Calculated properties

formula & symmetry & case & functional & result \\
\hline
HfIrPdZn & F-43m & 193Ir Mössbauer spectrum & r2SCAN meta-GGA & Ir isomer shift δ (vs. Ir metal) 1.04 mm/s; Ir quadrupole splitting 0.00 mm/s \\
K$_{2}$CeAcSe$_{4}$ & P2/m, monoclinic & - & r2SCAN+rVV10 & average QTAIM atomic volume of K 22.0 Å^3; average QTAIM atomic volume of Ce 21.9 Å^3; average QTAIM atomic volume of Ac 25.8 Å^3; average QTAIM atomic volume of Se 42.2 Å^3 \\